First-principles data

Q: What does r²SCAN give for V3TiO in P4/nmm?
A: The density is 6.06 g/cm^3, the cohesive energy per atom is 5.44 eV per atom and the density of states at the Fermi energy is 1.02 per eV per atom.

Q: What does r²SCAN give for MgB2O4 in P21?
A: The density is 3.27 g/cm^3 and the cohesive energy per atom is 6.35 eV per atom.

Q: What does r²SCAN give for SiO2 in Immm?
A: The density is 1.51 g/cm^3, the formation energy with respect to competing phases is 28 meV atom⁻¹ and the cohesive energy per atom is 6.44 eV per atom.
In experiments on SiO2 (amorphous, silica glass), the cohesive energy is 6.42 eV per atom (mean atomisation enthalpy). In experiments on SiO2 (low-tridymite), the density is 2.26 g/cm³ (298 K).

Task: estimate the r²SCAN result for AlYS3 in Pnma.
Answer: density 3.66 g/cm^3, formation energy with respect to competing phases 46 meV atom⁻¹ and cohesive energy per atom 5.11 eV per atom

Q: What does r²SCAN give for IrFeSb5Te in C2/m?
A: The density is 8.34 g/cm^3, the formation energy with respect to competing phases is 40 meV atom⁻¹ and the cohesive energy per atom is 3.54 eV per atom.

Task: estimate the r²SCAN result for RuTcSi in Pnma.
Answer: density 9.34 g/cm^3, formation energy with respect to competing phases 66 meV atom⁻¹, cohesive energy per atom 6.13 eV per atom and density of states at the Fermi energy 0.92 per eV per atom

Q: What does r²SCAN give for VN in P63/mmc?
A: The density is 6.38 g/cm^3, the cohesive energy per atom is 5.98 eV per atom and the density of states at the Fermi energy is 0.314 per eV per atom.
When VN (cubic, Fm-3m) is measured, the cohesive energy is 6.24 eV per atom (atomization enthalpy at 298 K, thermochemical cycle). When VN (phase not stated) is measured, the density is 6.13 g/cm³ (cubic).

Task: estimate the r2SCAN+U result for K4Ti9O20 in C2.
Answer: density 3.39 g/cm^3 and formation energy with respect to competing phases 34 meV atom⁻¹

Task: estimate the r²SCAN result for GeSb4Te6I2 in C2221.
Answer: density 5.60 g/cm^3, formation energy with respect to competing phases 36 meV atom⁻¹ and cohesive energy per atom 2.47 eV per atom

Q: What does r²SCAN give for PtIr3Ge4 in Pm?
A: The density is 13.98 g/cm^3, the formation energy with respect to competing phases is -8 meV atom⁻¹, the cohesive energy per atom is 5.71 eV per atom and the density of states at the Fermi energy is 0.32 per eV per atom.

Task: estimate the r²SCAN result for SnAuLu in F-43m.
Answer: density 11.32 g/cm^3, formation energy with respect to competing phases -163 meV atom⁻¹ and cohesive energy per atom 4.55 eV per atom

Task: estimate the r2SCAN+rVV10 result for Rh2Pb3Se3 in R-3.
Answer: density 9.10 g/cm^3, formation energy with respect to competing phases 96 meV atom⁻¹, cohesive energy per atom 4.04 eV per atom and density of states at the Fermi energy 0.11 per eV per atom

Task: estimate the r²SCAN result for NiAs-type VTe in P63/mmc.
Answer: density 6.46 g/cm^3, formation energy with respect to competing phases -62 meV atom⁻¹ and cohesive energy per atom 4.11 eV per atom

Q: What does r²SCAN give for Cs3NaPd2C4 in Cm?
A: The density is 4.17 g/cm^3, the formation energy with respect to competing phases is 93 meV atom⁻¹ and the cohesive energy per atom is 4.17 eV per atom.

Task: estimate the r2SCAN+rVV10 result for ReW2Ta7Sb2 in P-4m2.
Answer: density 16.38 g/cm^3, formation energy with respect to competing phases 127 meV atom⁻¹, cohesive energy per atom 7.50 eV per atom and density of states at the Fermi energy 0.56 per eV per atom

Q: What does r²SCAN give for Pt3Ge2Sb in P21?
A: The density is 12.83 g/cm^3, the formation energy with respect to competing phases is 51 meV atom⁻¹, the cohesive energy per atom is 4.97 eV per atom and the density of states at the Fermi energy is 0.29 per eV per atom.

Task: estimate the r²SCAN result for BiPdNiCs4P3 in Amm2.
Answer: density 4.91 g/cm^3, formation energy with respect to competing phases 39 meV atom⁻¹ and cohesive energy per atom 2.97 eV per atom

Q: What does r2SCAN+rVV10 give for SbSe in Cmce?
A: The density is 5.99 g/cm^3 and the cohesive energy per atom is 2.98 eV per atom.

Task: estimate the r²SCAN result for TaTi2HfN4 in P-3m1 (nonmagnetic calculation).
Answer: density 10.31 g/cm^3, cohesive energy per atom 7.08 eV per atom and density of states at the Fermi energy 0.254 per eV per atom

Task: estimate the r2SCAN+rVV10 result for OsTlOBr4 in C2/m.
Answer: density 7.11 g/cm^3, formation energy with respect to competing phases -9 meV atom⁻¹, cohesive energy per atom 3.47 eV per atom and density of states at the Fermi energy 0.36 per eV per atom

Task: estimate the r2SCAN+U+rVV10 result for MoAlF6 in P21/c.
Answer: density 4.03 g/cm^3 and formation energy with respect to competing phases 7 meV atom⁻¹

Task: estimate the r²SCAN result for Sn4As in R-3m.
Answer: density 6.76 g/cm^3, formation energy with respect to competing phases 106 meV atom⁻¹, cohesive energy per atom 3.11 eV per atom and density of states at the Fermi energy 0.37 per eV per atom

Q: What does r2SCAN+rVV10 give for Pb2TlNb5Te2 in P4/mmm?
A: The density is 9.43 g/cm^3, the formation energy with respect to competing phases is 63 meV atom⁻¹, the cohesive energy per atom is 4.90 eV per atom and the density of states at the Fermi energy is 0.85 per eV per atom.

Q: What does r²SCAN give for SnAl2S4 in I4?
A: The density is 3.03 g/cm^3, the formation energy with respect to competing phases is 44 meV atom⁻¹ and the cohesive energy per atom is 4.18 eV per atom.